compound	space group	system	theory	remark	result
aqueous complexation reaction [Ga(H₂O)₆]³⁺ + CN⁻ = [Ga(CN)(H₂O)₅]²⁺ + H₂O	-	ligand, in any protonation state: cyanide	ωB97M-V/SMD//B3LYP-D4 with 12 explicit outer waters	this method missed its lab check; the method's mean absolute error on like measurements is 1.8 log units	log10 of the complex formation constant at 25 °C 7.2; ΔG° of reaction at 25 °C -41.3 kJ mol⁻¹
In-Ga-Zn oxide (amorphous, 1:1:4 metal atomic ratio)	-	O atom (bonded to 1 In, 1 Ga and 1 Zn; to 1 In, 1 Ga and 2 Zn without the defect; 3.77 Å from the defect) at interstitial H (charge +1; as a hydroxyl; nearest metals Ga at 2.4 Å, Zn at 2.6 Å, In at 2.6 Å, Ga at 3.1 Å and Ga at 3.5 Å)	r²SCAN	not checked against measurements; a learned potential made the glass; without the cell's charged background, about 0.2 eV higher per unit of positive charge; with the core hole its sign may differ	O 1s binding energy shift in the initial-state approximation, relative to the O mean in the pristine film -0.19 eV; initial-state O 1s core-level shift (CLS) from the same atom's binding energy in the pristine structure -0.01 eV
AlN(0001) with three NH₂ and one NH₃ per four outermost Al atoms, one on each	-	C atom (in C5HF6O2, which has no bond to the surface; bonded to 3 F and C; one of 2 alike) of reacted hexafluoroacetylacetone (enol) (split into C5HF6O2 (with no bond to the surface) and H (on N)), 1.00 nm⁻² coverage	r2SCAN on r2SCAN+rVV10 geometries	the slab has an unscreened polarization field; other products may be lower	Q_Bader of C (ground state) 1.81 e; Q_Bader of C (final state, incl. core-hole charge) 0.90 e; screening electrons gained by the adsorbate with the core hole (Bader count, which overstates charge transfer) 0.07
HF-facilitated water attack on cluster-modeled SiO₂ (Si(OH)₃-OSi(OH)₃) with Si-O bond rupture in an aqueous medium	-	3 extra explicit H2O, [etchant] = 1 M, associative alternative to the lowest pathway found	PBE0-D3(BJ)/SMD//B3LYP-D4	this method missed its lab check	effective activation Gibbs energy at 25 °C (maximum rise above the lowest preceding minimum, reactants included) 85.4 kJ mol⁻¹
quartz (SiO₂)	P3₂21	Oᵢ–Oᵢ complex, charge +1, spin 1/2, about C2 symmetry, nucleus: O with 2 Si at 1.64 Å, 2.08 Å from the atom with the most spin, mean of 2 alike	HSE06	-	isotropic hyperfine interaction with the oxygen-17 nucleus 2.12 MHz; ¹⁷O dipolar hyperfine coupling T (A∥ = a_iso + 2T) 3.15 MHz; spin density integrated over the atom's Voronoi cell -0.019 electrons; spin-up minus spin-down p occupation in the atom's PAW sphere -0.018 electrons
breakdown of surface-bound CH₂OH to adsorbed CH₂ and OH fragments on (010)-oriented ScSi (Sc/Si surface termination, unit cell edges c < a < b)	-	-	RPBE//rev-vdW-DF2	-	transition-state energy relative to the adsorbed reactant 0.63 eV
safflorite (CoAs₂)	Pnnm	r2SCAN-optimized geometry with lattice parameters c < a < b	r2SCAN + spin-orbit coupling + Boltzmann transport with a constant mean free path	the same calculation in r2SCAN missed its lab check; so anisotropic that a polycrystal's value can lie far from the mean	295 K Hall concentration (unsigned, from the mean Hall coefficient) 15.4 ×10²² cm⁻³; Hall mobility at 295 K divided by the mean free path in nm 0.174 cm² V⁻¹ s⁻¹
AlCpI2 adsorbed on Al/Co-terminated CoAl(110)	-	-	detailed balance with unit sticking on r2SCAN+rVV10//rev-vdW-DF2	the same calculation in rev-vdW-DF2 missed its lab check on binding energies; a bond is so stretched that an adsorbate may be little more than its pieces; close to its periodic image, so may depend on the cell's size; the slab's lower magnetic state isn't used	log10 of the rate constant for desorption in s⁻¹ at 200 °C -30.5; log10 of the rate constant for desorption in s⁻¹ at 300 °C -21.8; log10 of the rate constant for desorption in s⁻¹ at 400 °C -15.7
amorphous InGaZnO4 (cooled at 270 K/ps)	-	In atom (neighbours O at 2.08, 2.11, 2.14, 2.15 and 2.17 Å; nearest metal Zn at 2.84 Å; 5.93 Å from the defect) at an O vacancy holding one H (charge 0; as H on metal; the missing O was bonded to 2 In and 1 Ga; nearest metals Ga at 1.7 Å, In at 2.3 Å, In at 3.3 Å, Ga at 3.5 Å and Zn at 3.7 Å)	LAK on r2SCAN geometries	a learned potential made the glass; this form is never the stable one in HSE06	s-orbital spin population in the atom's PAW sphere 0.001 electrons; on-site p spin magnetisation within the PAW radius -0.002 electrons; d-orbital spin population in the atom's PAW sphere 0.000 electrons
gaseous SH(OMe)⁻	-	doublet, anion of: hydrido(methoxo)sulfur	ωB97X-D3(BJ)	-	ZPVE 1.269 eV; smallest harmonic wavenumber 70 cm⁻¹; highest vibrational frequency in the harmonic approximation 2900 cm⁻¹
In-Ga-Zn oxide (amorphous, 1:3:6 metal atomic ratio)	-	O atom (neighbours Ga at 1.83 Å (which has 4 O), Zn at 1.89 Å (4 O), Zn at 1.95 Å (4 O)), defect-free quenched configuration #2, spectral broadening 1 eV, measured ZnO peak used as the energy calibration standard	r2SCAN with a full core hole	not checked against measurements; a learned potential made the glass	maximum cross-section σ_max of the 1st of 3 O K-edge absorption peaks 0.93 Mb; σ_abs at O K-edge peak 2 of 3 1.00 Mb; oxygen K-edge X-ray absorption cross section at peak 3 of 3 0.46 Mb
gaseous Hf(OEt)2⁻	-	doublet, anion of: diethoxohafnium	ωB97X-D3(BJ)	-	ZPVE 3.775 eV
Ti₅Si₃	P6₃/mcm	Cu_Ti, energetically preferred inequivalent site, rich-limit μ set by the bulk elements or by vacancies forming spontaneously, secondary compounds excluded	optB86b-vdW on r2SCAN geometries	not checked against measurements	solution energy of Cu under Ti-rich conditions, relative to bulk Cu 1.68 eV; solution energy of Cu under Si-rich conditions, relative to bulk Cu 0.44 eV
NiCl₂(101̄4) facet	-	top Ni atom (originally bonded to 5 Cl) carrying 2 CF3COO (the surface has 2 Cl fewer), 1.44 nm² surface cell	r2SCAN+rVV10	-	Ni Bader charge 1.23 e; total net charge on the ligands (Bader) -1.39 e; outward movement of the Ni atom 0.08 Å; shortest nickel–surface bond length 2.33 Å; Nb(Ni–surface), remaining 3
interstitial O in amorphous In-Ga-O with an In/Ga atomic ratio of 1/5	-	at a site where it rests at charge 0 as a peroxide ion, with O bonded to Ga at 1.88 Å, In at 2.13 Å, and O bonded to Ga at 1.96 Å, Ga at 1.98 Å, Fermi level at the conduction band minimum, against ½O2	HISS	a learned potential made the glass; not checked against measurements, and a related check on crystals missed; one site in one model	formation energy at charge 0 0.91 eV; formation energy at charge -2 -2.58 eV
gas-phase reaction cyclo[C(O)CH2CHCHCHCHCHCH] → cyclo[C(O)CHCHCHCHCHCHCH] + H	-	-	a collision-limit estimate on ωB97M(2)//PBE0-D3(BJ) with Lindemann falloff	not checked against measurements; a species has a lower, rearranged form	log10 of the upper-bound first-order rate constant (s⁻¹) at 300 °C under 100 Pa of N₂ -17.3